| compound | space group | case | theory | remark | result |
|---|---|---|---|---|---|
| TiCl₄ on the chlorinated (-111) surface of monoclinic HfO₂, carrying 2.3 terminal and 6.9 bridging Cl per nm² | - | coverage 0.76 per nm², intact | r²SCAN+rVV10 | not checked against measurements | adsorbate binding energy Eb (more negative = stronger binding) -0.38 eV |
| SH⁺ + Ga + 2e⁻ fragmentation channel of gas-phase Ga(SH) under electron ionization | - | - | PBE0-D3(BJ)//ωB97X-D3(BJ) | not checked against measurements | thermochemical threshold at 0 K 13.90 eV |
| amorphous In-Ga-Zn oxide (In:Ga:Zn = 5:1:6) | - | O atom (bonded to 1 In and 3 Zn at 1.91 to 2.29 Å), defect-free, quenched sample 2 | HSE06 on r²SCAN geometries | such values missed their lab check; a learned potential made the glass | oxygen-17 quadrupolar coupling C_Q 3.71 MHz |
| amorphous In-Ga-Zn-O (In:Ga:Zn = 1:3:2) | - | O atom (bonded to 2 In and 1 Ga at 1.87 to 2.07 Å), defect-free, quenched sample 7 | HSE06 on r²SCAN geometries | such values missed their lab check; a learned potential made the glass | oxygen-17 quadrupolar coupling C_Q 5.57 MHz |
| (10-10) slab in vacuum with 6 cation layers cleaved from bulk wurtzite ZnO (space group P6_3mc) | - | 2×1 cell, with 3 HF taken up on each face per 34 Å² cell | r²SCAN+rVV10 | not checked against measurements | surface stress component parallel to the 6.46 Å lattice vector (positive = tensile) 0.38 N/m; surface stress σs perpendicular to the 6.46 Å cell vector (negative if compressive) -0.46 N/m; shear surface stress along the 6.46 Å cell edge (absolute value) 0.04 N/m |
| the gas-phase reaction Zr(MeCp)2Me(OMe) → Zr(MeCp)Me(OMe) + MeCp | - | - | ωB97M-V//PBE0-D3(BJ) | not checked against measurements | bond dissociation enthalpy at 298 K 387.4 kJ mol⁻¹; reaction free energy at 298 K and 1 bar 316 kJ mol⁻¹; reaction free energy at 500 K and 1 bar 268 kJ mol⁻¹; reaction free energy at 700 K and 1 bar 221 kJ mol⁻¹ |
| gas-phase abstraction from SiH(CH₃)₃ by OH to form SiH(CH₂)(CH₃)₂ and H₂O | - | - | ωB97M-V//ωB97X-D3(BJ) | - | transmission coefficient κ (Eckart tunneling, highest TS, 100 °C) 1.2; transmission coefficient κ (Eckart tunneling, highest TS, 200 °C) 1.1; transmission coefficient κ (Eckart tunneling, highest TS, 300 °C) 1.1; transmission coefficient κ (Eckart tunneling, highest TS, 400 °C) 1.1 |
| neutral Cd atom interacting with a neutral Lu atom in vacuum | - | lowest electronic state found, relative to the separate atoms | scalar-relativistic LDA | not checked against measurements | interatomic potential at 0.9 Å 393.5 eV; interatomic potential at 1 Å 243.0 eV; interatomic potential at 1.1 Å 154.8 eV; interatomic potential at 1.2 Å 100.6 eV; interatomic potential at 1.3 Å 66.17 eV; interatomic potential at 1.4 Å 43.91 eV |
| Y₂Mo₃Si₄ | #14 | r2SCAN structure, axes c < a < b | LAK | - | average Fermi velocity 2.55 ×10⁵ m/s |
| gas-phase electron-impact dissociative ionization BClBr₂ + e⁻ → Cl⁺ + BBr₂ + 2e⁻ | - | - | CCSD(T)//ωB97X-D3(BJ) | not checked against measurements | thermochemical threshold at 0 K 17.88 eV |
| neutral Sc atom interacting with a neutral Hf atom in vacuum | - | lowest electronic state found, positive if the Hf end is positive | scalar-relativistic r²SCAN | - | electric dipole moment μ(r = 1.3 Å) -0.64 D; electric dipole moment μ(r = 1.4 Å) -0.88 D; electric dipole moment μ(r = 1.5 Å) -1.49 D; electric dipole moment μ(r = 1.6 Å) -1.71 D; electric dipole moment μ(r = 1.8 Å) -3.99 D; electric dipole moment μ(r = 2 Å) -3.46 D |
| gaseous PH2(NHtBu) | - | name: (tert-butylamino)phosphine | PBE0-D3(BJ)//ωB97X-D3(BJ) | not checked against measurements | vertical ionization potential 8.78 eV; adiabatic ionization energy (AIE) 7.72 eV |